{"compound": "sodium silver bromide Na2AgBr3", "space_group": "Immm, no. 71", "method": "r²SCAN+D4", "hole mass (harmonic mean over directions) [m_e]": 1.332}